Simulation summary

| Crystal | Space group | System | Theory | Remark | log10 of the equilibrium association constant K = [XY]/([X][Y]) in dilute solution at 100 °C (pair and free-solute concentrations per host atom) | log10 of the equilibrium association constant K = [XY]/([X][Y]) in dilute solution at 400 °C (pair and free-solute concentrations per host atom) |
|---|---|---|---|---|---|---|
| Cu | Fm-3m | Al-Ru pair (Al on Cu's site and Ru on Cu's site), 108-site supercell | RPBE on rescaled r²SCAN geometries | not checked against measurements; only an order of magnitude, with no vibrational entropy | 5.0 | 3.3 |
| Al | Fm-3m | Ru-H pair (Ru on Al's site and interstitial H), 108-site supercell | RPBE on rescaled r²SCAN geometries | not checked against measurements; takes r2SCAN's k-mesh correction, which is too large for this functional; only an order of magnitude, with no vibrational entropy | 1.8 | 1.5 |